{"formula": "LiFeTi2O6", "sg": "#146", "case": "neutral O vacancy (V_O) (site 1 of 2), 40-atom cell, from the pure elements", "xc": "HSE06", "remark": "not the ground state; doubtful: it includes the strain energy of another functional's geometry", "formation energy [eV]": 3.99}
{"formula": "Pd2Au3CuSn6", "sg": "#12", "case": "(110) facet, 8.2 Å film", "xc": "r2SCAN", "WF [eV]": 4.50}
{"formula": "YMn2Si2", "sg": "#139", "case": "(100) facet, 7.7 Å film", "xc": "TM", "magnetization M [μB per atom]": 0.82}
{"formula": "YRuZn2", "sg": "#139", "case": "(100) facet, 8.0 Å film", "xc": "HSE06", "calculated band gap [eV]": 0.00}
{"formula": "GeSi4", "sg": "I-4m2", "case": "neutral Si vacancy (site 1 of 5), 50-atom cell", "xc": "r2SCAN", "remark": "doubtful: a label or description may not fit the structure that was computed", "mean outward relaxation of the nearest neighbours around the defect [angstrom]": -0.593, "largest displacement magnitude among host-lattice atoms [angstrom]": 2.243}
{"formula": "ScTaC2", "sg": "Pmmn", "case": "neutral Ta vacancy, 32-atom cell, from the pure elements", "xc": "vdW-DF-cx", "remark": "doubtful: it includes the strain energy of another functional's geometry", "formation energy [eV]": 9.53}
{"formula": "full-Heusler HfNi2Sn", "sg": "#225", "case": "Nb-for-Hf substitution (Nb_Hf), 1 in 8", "xc": "r2SCAN", "ΔE_sub [eV]": 1.04}
{"formula": "Pd2In", "sg": "#62", "case": "(010) facet, 6.3 Å film", "xc": "r²SCAN+SOC", "WF [eV]": 4.52}